1. Hf1 O4 Zr1 (Cmmm), +6.75% shear strain between [100] and [010]: DFT-PBE (remark: without LO-TO splitting) highest-frequency Γ mode without LO–TO splitting 760 cm⁻¹